- AlIn2GaN4 in I-4: vdW-DF3-opt1 ΔH_mix relative to In3GaN4 (I-42m) and Al3GaN4 (I-42m) 4.767 meV atom⁻¹